{"formula": "ScZrN2", "sg": "P4/mmm, no. 123", "case": "silicon dissolved at low concentration", "xc": "r²SCAN", "remark": "it replaces Zr", "ΔH_soln (at solute saturation) [eV]": 3.56, "volume change ΔV [Å³ per solute atom]": -5.0}
{"formula": "filled β-Mn-type Mo3Pd2N", "case": "calcium dissolved at low concentration", "xc": "r²SCAN", "remark": "it replaces Mo", "ΔH_soln (at solute saturation) [eV]": 2.66, "volume change ΔV [Å³ per solute atom]": 7.4}
{"formula": "B1 hafnium nitride", "case": "cobalt dissolved at low concentration", "xc": "r²SCAN", "remark": "it replaces Hf", "ΔH_soln (at solute saturation) [eV]": 1.95, "volume change ΔV [Å³ per solute atom]": -2.4, "magnetic moment of the solute atom [μB]": 2.0}
{"formula": "L12 Ni3Pt", "sg": "Pm-3m, no. 221", "case": "copper dissolved at low concentration", "xc": "r²SCAN", "remark": "it replaces Ni", "ΔH_soln (at solute saturation) [eV]": 0.14, "volume change ΔV [Å³ per solute atom]": 1.1}
{"formula": "H-phase Ti2AlC", "case": "ruthenium dissolved at low concentration", "xc": "r²SCAN", "remark": "it replaces Al", "ΔH_soln (at solute saturation) [eV]": 1.86, "volume change ΔV [Å³ per solute atom]": -5.6, "magnetic moment of the solute atom [μB]": 0.2}
{"formula": "C54 titanium digermanide", "case": "sulfur dissolved at low concentration", "xc": "r²SCAN", "remark": "it replaces Ge", "ΔH_soln (at solute saturation) [eV]": 1.59, "volume change ΔV [Å³ per solute atom]": -1.9}
{"formula": "ScMnGe", "sg": "P-62m, no. 189", "case": "selenium dissolved at low concentration", "xc": "r²SCAN", "remark": "it replaces Ge", "ΔH_soln (at solute saturation) [eV]": 1.19, "volume change ΔV [Å³ per solute atom]": -0.8}
{"formula": "Ti2CN", "sg": "P4/mmm", "case": "dilute Si solute", "xc": "r²SCAN", "remark": "it replaces Ti", "ΔH_soln (at solute saturation) [eV]": 2.59, "volume change ΔV [Å³ per solute atom]": -2.9}
{"formula": "CeRhAl", "sg": "Pnma, no. 62", "case": "silicon dissolved at low concentration", "xc": "r²SCAN", "remark": "it replaces Al", "ΔH_soln (at solute saturation) [eV]": 0.02, "volume change ΔV [Å³ per solute atom]": -4.4}
{"formula": "Sr11Ga4Sn3", "sg": "Fm-3m, no. 225", "case": "aluminum dissolved at low concentration", "xc": "r²SCAN", "remark": "it replaces Sr", "ΔH_soln (at solute saturation) [eV]": -0.54, "volume change ΔV [Å³ per solute atom]": -41.4, "magnetic moment of the solute atom [μB]": 0.2}
{"formula": "Ti8ON7", "sg": "Fm-3m, no. 225", "case": "cobalt dissolved at low concentration", "xc": "r²SCAN", "remark": "it replaces Ti", "ΔH_soln (at solute saturation) [eV]": 2.55, "volume change ΔV [Å³ per solute atom]": -1.2, "magnetic moment of the solute atom [μB]": 2.0}
{"formula": "ε-hafnium dihydride", "case": "silicon dissolved at low concentration", "xc": "r²SCAN", "remark": "it replaces Hf", "ΔH_soln (at solute saturation) [eV]": 5.72, "volume change ΔV [Å³ per solute atom]": 5.8}
{"formula": "Sc8C4N", "sg": "R-3m, no. 166", "case": "silicon dissolved at low concentration", "xc": "r²SCAN", "remark": "it replaces N", "ΔH_soln (at solute saturation) [eV]": 1.53, "volume change ΔV [Å³ per solute atom]": 22.8}
{"formula": "Mn11Pd21", "sg": "P4/mmm, no. 123", "case": "tellurium dissolved at low concentration", "xc": "r²SCAN", "remark": "it replaces Pd", "ΔH_soln (at solute saturation) [eV]": -0.37, "volume change ΔV [Å³ per solute atom]": 7.0}
{"formula": "SrNi2P2", "sg": "I4/mmm, no. 139", "case": "hafnium dissolved at low concentration", "xc": "r²SCAN", "remark": "it replaces Ni", "ΔH_soln (at solute saturation) [eV]": 1.57, "volume change ΔV [Å³ per solute atom]": 11.2}
{"formula": "TaNiB2", "sg": "Pnma, no. 62", "case": "tellurium dissolved at low concentration", "xc": "r²SCAN", "remark": "it replaces Ta", "ΔH_soln (at solute saturation) [eV]": 5.83, "volume change ΔV [Å³ per solute atom]": 7.2}
{"formula": "Sc5Ge4", "sg": "Pnma", "case": "dilute Hf solute", "xc": "r²SCAN", "remark": "it replaces Sc", "ΔH_soln (at solute saturation) [eV]": -0.03, "volume change ΔV [Å³ per solute atom]": 0.4}
{"formula": "hexagonal Mn3Ge", "sg": "P63/mmc, no. 194", "case": "antimony dissolved at low concentration", "xc": "r²SCAN", "remark": "it replaces Ge", "ΔH_soln (at solute saturation) [eV]": 0.62, "volume change ΔV [Å³ per solute atom]": 11.7}
{"formula": "Ce2PtIn8", "sg": "P4/mmm, no. 123", "case": "copper dissolved at low concentration", "xc": "r²SCAN", "remark": "it replaces Pt", "ΔH_soln (at solute saturation) [eV]": 0.10, "volume change ΔV [Å³ per solute atom]": -1.3}
{"formula": "Ti4C3N", "sg": "Pm-3m", "case": "dilute Zn solute", "xc": "r²SCAN", "remark": "it replaces N", "ΔH_soln (at solute saturation) [eV]": 3.05, "volume change ΔV [Å³ per solute atom]": 12.1, "vacancy–solute binding energy at the most strongly binding neighbor site [eV]": -0.81}
{"formula": "Fe2P-type palladium silicide", "case": "niobium dissolved at low concentration", "xc": "r²SCAN", "remark": "it replaces Pd", "ΔH_soln (at solute saturation) [eV]": 0.91, "volume change ΔV [Å³ per solute atom]": 4.4}
{"formula": "hexagonal Pd2Ge", "sg": "P-62m", "case": "dilute Au solute", "xc": "r²SCAN", "remark": "it replaces Pd", "ΔH_soln (at solute saturation) [eV]": 0.08, "volume change ΔV [Å³ per solute atom]": 3.3}
{"formula": "YNi12B6", "sg": "R-3m, no. 166", "case": "antimony dissolved at low concentration", "xc": "r²SCAN", "remark": "it replaces Y", "ΔH_soln (at solute saturation) [eV]": 2.28, "volume change ΔV [Å³ per solute atom]": 2.4}
{"formula": "Cr3B4", "sg": "Immm", "case": "dilute Hf solute on Cr's site", "xc": "r²SCAN", "ΔH_soln (at solute saturation) [eV]": 1.36, "volume change ΔV [Å³ per solute atom]": 7.8}